| crystal | theory | O chemisorption energy at 1/4 ML [eV] | ΔΦ at 1/4 ML [eV] |
|---|---|---|---|
| adsorbed oxygen on a single-layer Ti skin on Ir(111) (slab strained by +4%) | HSE06 | -7.06 | 0.50 |